Computed values

PET-OMat-S (machine-learned potential) run on monoclinic ordered BeSiP1.5As0.5 (C2) finished: isotropic shear modulus μ (Hill approximation) = 64.05 GPa, Young's modulus E in the Hill approximation = 154.5 GPa, polycrystalline Poisson's ratio ν (Hill average) = 0.206, polycrystalline longitudinal sound velocity = 7.750 km s⁻¹, transverse sound velocity vt of the polycrystalline aggregate = 4.715 km s⁻¹, Debye temperature derived from elastic moduli = 598.0 K